Calculated properties

Ge1 Si3 Sn2 (P3m1, No. 156) | PBE | density of electronic states g(E) within roughly 0.4 eV on either side of the Fermi level 0.049 states/eV per atom
Cd1 O6 Sn5 (Pmm2, No. 25) | rVV10 | density of electronic states g(E) within roughly 0.4 eV on either side of the Fermi level 0.123 states/eV per atom